formula  symmetry  method  result
Ca7Al3N2  Cmmm  r2SCAN meta-GGA  3p orbital population per Al atom (occupied states) 3.1; band center ε_3p − EF of occupied Al states -1.07 eV; 2p orbital population per N atom (occupied states) 4.9; band center ε_2p − EF of occupied N states -1.90 eV
lanthanum orthotantalate  C2/c  r²SCAN shifted to the HSE06 gap  real part of the refractive index for E ∥ b at 589 nm 2.04; real part of the refractive index at 589 nm with the electric field 58° off the a axis 2.05; refractive index n for 589 nm light polarised at 19° to the c axis 2.12
LaLuO2  R-3m  r2SCAN meta-GGA  Drude plasma energy ħΩ_p 3.24 eV; root-mean-square Fermi velocity 6.15 ×10⁵ m/s; ρλ 30.3 ×10⁻¹⁶ Ω m²; lowest plasma frequency ωp 1.53 eV; largest principal plasma frequency 3.81 eV; ρλ product along the best axis 22.0 ×10⁻¹⁶ Ω m²
CoNi7  P-6m2  r2SCAN meta-GGA  log-log slope of magnetic moment versus volume 0.51; bulk modulus (K) 221 GPa
Ba2Pt3CuZn4  P-4m2  r2SCAN meta-GGA  hyperbolic bandwidth 0.00 eV; mean ε2 over 800–2500 nm (interband only, no Drude term) 35
Cu3Mn2F12·12H2O  P-1  r²SCAN+U shifted to the HSE06 gap  direct absorption edge (α = 1 μm⁻¹) 3.93 eV; computed absorption onset relative to the band gap 0.23 eV; direct absorption edge (α = 10 μm⁻¹) 3.98 eV; 589 nm absorption coefficient due to k-conserving transitions 0.00 per μm; ideal solar cell efficiency for a 0.5 μm thick absorber with direct absorption only 0.1 %
Y3WB7  Cmcm  r2SCAN meta-GGA  average QTAIM atomic volume of Y 13.7 Å³; average QTAIM atomic volume of W 13.9 Å³; average QTAIM atomic volume of B 10.9 Å³
AcGaF6  R-3m  r2SCAN meta-GGA  basal-plane hole effective mass 2.0 mₑ; hole effective mass along c 12 mₑ